First-principles data

With DFT-PBE, we obtain for HfAl intermetallic (P-6m2, #187) a ρ_calc of 8.664 g/cc, an average nearest-neighbor distance of 3.001 angstrom, a lattice parameter along the a axis of 3.062 angstrom, a unit cell dimension c of 4.850 angstrom and an avg. NN distance at the Al site (12 neighbors) of 3.032 angstrom. In the lab, HfAl (Cmcm) shows a density of 9.042 g/cm³ (X-ray).
Calculations on the rubidium cadmium iodide RbCdI3 (P63mc, #186) with DFT-PBEsol (remark: without LO-TO splitting) yield an ω_max(Γ) of 146 cm^-1.
With AM05, we obtain for an ultrathin sheet of palladium tantalum niobium sulfide PdTaNbS6 (ε_biax = +1% in plane) a work function of 5.5 eV.
With RPBE, we obtain for the manganese copper fluoride MnCuF4 (Cmmm, #65) a magnetic moment per atom of 0.7 μB/atom.